First-principles data

r2SCAN+rVV10 predicts that CrPSe₄ in C2/m has a calculated minimum vertical gap between the valence and conduction bands of 0.64 eV.